Computed values

* second intermediate in the aqueous cleavage of the Sn-O bond of Sn(CH3)(OH)2-OSn(OH)2CH3 (a cluster model of a tin-oxo resist) by HF2⁻ with NH4⁺, 3 further explicit waters, etchant at 1 mol/L, its parts already together, a path on which the metal first binds the new group; at this point: with the bond whole and a new group other than water on the metal: ωB97M-V/SMD//B3LYP-D4 Sn-O Wiberg bond order (bond to the leaving group) 0.65
* second transition state in the aqueous cleavage of the Sn-O bond of Sn(OH)3-OIn(OH)2(H2O) (a cluster model of an oxide of In, Ga, Zn or Sn, such as IGZO or ITO) by H2O2 (keeping its O-O bond), 3 further explicit waters, etchant at 1 mol/L, a path on which the metal first binds the new group; at this point: Sn-O breaks: ωB97M-V/SMD//B3LYP-D4 Sn-O Wiberg bond order (bond to the leaving group) 0.05, intrinsic atomic orbital charge on the central Sn 1.94 e, intrinsic atomic orbital charge on the leaving O -0.91 e
* the first transition state in the aqueous cleavage of the Sn-O bond of Sn(OH)3-OGa(OH)2(H2O) (a cluster model of an oxide of In, Ga, Zn or Sn, such as IGZO or ITO) by HCl, 3 further explicit waters, etchant at 1 mol/L, its parts already together, a path on which the metal first binds the new group; at this point: Sn-Cl forms: ωB97M-V/SMD//B3LYP-D4 Sn-O Wiberg bond order (bond to the leaving group) 0.39, intrinsic atomic orbital charge on the leaving O -0.83 e, Sn-Cl Wiberg bond order (forming bond) 0.14
* first intermediate in the aqueous cleavage of the Sn-O bond of Sn(CH3)(OH)2-OSn(OH)2CH3 (a cluster model of a tin-oxo resist) by oxalic acid, 3 further explicit waters, etchant at 1 mol/L, a path on which the metal first binds the new group; at this point: with the bond whole and a new group other than water on the metal: ωB97M-V/SMD//B3LYP-D4 Sn-O Wiberg bond order (bond to the leaving group) 0.40, intrinsic atomic orbital charge on the leaving O -0.82 e